First-principles data

r²SCAN run on tetragonal SmNiBN (space group P4/nmm) (remark: 4f moments left out) finished: magnetic moment per atom = 0.00 μB per atom
r²SCAN run on monoclinic NiBe3 intermetallic (space group P2_1/m) finished: V/N = 8.3 Å³/atom
HSE06 run on triclinic Cs5Ta4ReOF28 (space group P1) finished: theoretical energy gap = 3.22 eV
r²SCAN run on trigonal DyLuO2S (space group P3m1) (remark: 4f moments left out) finished: magnetic moment per atom = 0.00 μB per atom